First-principles data

[rev-vdW-DF2] Li2TiBr6 (P-31m, trigonal), lattice parameters set to Li2HfBr6 values: hole mass (harmonic mean over directions) = 0.980 m_e, shear modulus (Hill average) = 7.46 GPa, Young's modulus (Hill average) = 18.46 GPa, elastic constant C11 = 35.57 GPa, elastic constant C12 = 9.76 GPa
[MACE-MPA-0 (machine-learned potential)] FeCo3Pd (P-1, triclinic), uniaxial [010] strain of +1.5%: volume = 12.3 Å³/atom
[r2SCAN] Li2CdGeSe3Te (Cm, monoclinic) (remark: doubtful): hole mass (harmonic mean over directions) = 0.897 m_e
[r2SCAN] Ti2V2Si2C (Cm), at 9 GPa: volume = 12.6 Å³/atom
[BEEF-vdW] ScPd2Ni (P4/mmm, tetragonal), (110)-layered antiferromagnetic order: calculated band gap = 0.00 eV
[r2SCAN] stannite Cu2CdSnTe4, uniaxial [100] strain of +1.5%: volume = 30.4 Å³/atom
[r2SCAN] Ti5Ga (Cmmm): volume = 16.6 Å³/atom
[PBEsol] Y2HfCu6 (P6/mmm, hexagonal): bulk modulus = 102 GPa
[PBEsol] TiFe2Si3 (Cmmm) (remark: without LO-TO splitting): highest zone-center phonon = 454 cm-1
[LDA] rhombohedral AgBiSe2 (R-3m): onset of strong absorption (10 per μm) = 1.226 eV, reflectance at 589 nm = 65.93 %, refractive index at 589 nm = 5.906, extinction coefficient at 589 nm = 4.652, refractive index at 193 nm = 1.072, extinction coefficient at 193 nm = 1.419
[vdW-DF-C09] Bi2Sb2Se3 (R-3m, rhombohedral): formation energy = -0.30 eV/atom
[rVV10] C26H17F2NO4 (P-1, triclinic), at a pressure of 2 GPa: longest distance from O to its first shell of neighbours = 1.462 Å, change in volume = -9.680 %
[r2SCAN] Ni5Pd (P4/mmm): density of states within about 0.2 eV of the Fermi level = 1.284 states/eV per atom, spin polarisation near the Fermi level = -76.70 %, shear modulus (Hill average) = 93.11 GPa, Young's modulus (Hill average) = 243.3 GPa, elastic constant C11 = 346.0 GPa, elastic constant C12 = 117.7 GPa
[PET-OMAD-S (machine-learned potential)] Hf2GaC (R3m) (remark: without LO-TO splitting): highest zone-center phonon = 598 cm-1
[LDA] Li2HfF6 (P-31m, trigonal), at a pressure of 9 GPa: mean electronic relative permittivity = 2.412, long-wavelength refractive index (mean over directions) = 1.553, birefringence (extraordinary less ordinary index) = 0.003
[DD-RSH-CAM] BaCaAsH (P63mc, hexagonal): calculated band gap = 2.68 eV